First-principles data

tetragonal ZnAu₂F₈ in P4/mcc, #124 | HSE06 hybrid DFT | computed smallest valence-to-conduction band separation at the same k-point: 3.74 eV | computed band gap including spin-orbit coupling: 3.69 eV | computed minimum direct band gap with spin-orbit coupling: 3.69 eV
orthorhombic Y₂Ag₅Al₅ in Pmmm, #47 | r2SCAN meta-GGA | average QTAIM charge of Y: 1.71 e | average QTAIM charge of Ag: -1.29 e | average QTAIM charge of Al: 0.61 e
hexagonal Ba₅Rh₃ in P6₃/mcm, #193 | r2SCAN meta-GGA | free-carrier plasma energy without interband screening: 2.05 eV | lowest bare plasma energy over all polarisations: 1.82 eV | energy of the lowest plasmon mode: 5.34 eV | solar absorptivity of the opaque material: 46 % | luminous transmittance of a 10 nm thick film: 27 % | hyperbolic window width: 0.00 eV
Tl3GdBr6 in C2 | r2SCAN+rVV10 shifted to the HSE06 gap | static refractive index n(0): 1.94 | electronic contribution to the dielectric constant: 3.77 | refractive index at 589 nm: 2.00 | zero-frequency electronic birefringence Δn(0): 0.071 | birefringence Δn at 589 nm: 0.081 | Abbe number: 23
Mo2O2(PO4)(P2O7) in Cc | HSE06 hybrid DFT | computed smallest valence-to-conduction band separation at the same k-point: 1.57 eV
La2Au3Ga in Imm2 | r2SCAN meta-GGA | absorption cross section per unit volume of a small sphere in water from 400 to 700 nm: 26 μm²/μm³ | absorption cross section per unit volume of a small sphere in water from 700 to 1350 nm: 6.8 μm²/μm³
monoclinic Sr₃Au₄Sn₇ in C2/m, #12 | r2SCAN meta-GGA | E_form: -0.53 eV per atom
monoclinic CsLiSO₃·2H₂O in Cm, #8 | r2SCAN meta-GGA | C11: 43.6 GPa | C12: 11.6 GPa | C13: 16.5 GPa | C22: 70.8 GPa | C23: 17.7 GPa | C33: 39.0 GPa
trigonal La₃Zn₂Ge in P3̄m1, #164 | r2SCAN meta-GGA | reflectance at a wavelength of 450 nm: 54 % | reflectance at a wavelength of 550 nm: 56 % | reflectance at a wavelength of 633 nm: 61 % | reflectance at a wavelength of 650 nm: 61 %
cubic rubidium calcium hydride (RbCaH₃) in Pm3̄m, #221 | r2SCAN meta-GGA | Pugh ratio (K/G): 1.25 | compressional wave velocity: 4.79 km s⁻¹ | transverse speed of sound: 2.99 km s⁻¹ | mean acoustic wave velocity: 3.29 km s⁻¹ | Debye temp.: 371 K | minimum lattice thermal conductivity: 0.86 W/(m K)
hexagonal Rb₂NpSi₃O₉ in P6₃/m, #176 | r2SCAN+U | mean Rb Bader volume: 27.1 Å^3 | mean Np Bader volume: 16.6 Å^3 | mean Si Bader volume: 2.8 Å^3 | mean O Bader volume: 17.6 Å^3
Ho2Co3Si5 in C2/c | r2SCAN meta-GGA | mean Ho Bader volume: 14.5 Å^3 | mean Co Bader volume: 13.9 Å^3 | mean Si Bader volume: 14.8 Å^3
TbNi(SO4)(OH)3 in P212121 | r2SCAN+U | effective hole mass parallel to a: 2.6 m0 | b-axis hole effective mass: 10 m0
CaIn2As2 in R-3m | r2SCAN+rVV10 shifted to the HSE06 gap | ordinary refractive index at 589 nm: 3.92 | refractive index for 589 nm light polarised parallel to the c-axis: 4.22
CaB6O10 in P21/c | r2SCAN meta-GGA | band gap pressure coefficient: 65.8 meV/GPa | computed band-gap deformation potential dE_g/d ln V: -4.56 eV | computed direct band gap deformation potential ∂E_g,dir/∂ln V: -4.64 eV | bulk modulus B: 69.2 GPa
tetragonal Ba₄SbP₂ in I4̄2d, #122 | r2SCAN+rVV10 | average volume per atom: 35.5 Å³ per atom
hexagonal La₃RhAl₃Ge₂ in P6̄2m, #189 | r2SCAN meta-GGA | shear modulus μ: 45.2 GPa | Young's modulus E: 114 GPa | Poisson ratio (ν): 0.26 | mass per unit volume: 6.10 g/cm³ | bulk modulus B: 77.8 GPa | Ranganathan–Ostoja-Starzewski anisotropy index: 1.1
tetragonal CaCu₄Sn₂ in I4/mcm, #140 | r2SCAN meta-GGA | DOS at the Fermi level (SOC included): 0.28 per eV per atom
monoclinic Ca₂LuSbO₆ in C2/m, #12 | r2SCAN meta-GGA | computed minimum direct band gap with spin-orbit coupling: 4.31 eV
monoclinic Zr₂Ti₂Zn in C2/c, #15 | r2SCAN meta-GGA | mean Zr Bader volume: 20.3 Å^3 | mean Ti Bader volume: 16.0 Å^3 | mean Zn Bader volume: 21.9 Å^3
orthorhombic Ca₆AgGa₅ in Cmmm, #65 | r2SCAN meta-GGA | ħω_p: 5.00 eV | √⟨v_F²⟩: 6.90 ×10⁵ m/s | ρ·λ: 14.7 ×10⁻¹⁶ Ω m² | minimum plasma frequency: 4.62 eV | largest principal value of ω_p: 5.20 eV | electrical resistivity times electron mean free path (ρ·λ) for transport along the best axis: 13.4 ×10⁻¹⁶ Ω m²
Mn2Ni9Sb in P4/mmm | r2SCAN meta-GGA | magnetic moment per atom: 1.00 Bohr magnetons per atom
triclinic C₁₅H₁₀ClN₃O₅ in P1̄, #2 | r2SCAN+rVV10 | valence-band separation E_v1 − E_v2: 0.01 eV
tetragonal La₂Pt₄AgZn₃ in P4̄m2, #115 | r2SCAN meta-GGA | lightness (L*): 76 | CIE a*: 7 | yellowness (b*): 5 | chroma C*: 9